DFT results

Within SCAN+rVV10, Rb₄K₈SbAsBi₂ in Imm2, No. 44 (remark: doubtful: the gap is so narrow that the bands may be inverted) is found to have a mh* (harmonic average over directions) of 4.134 m0.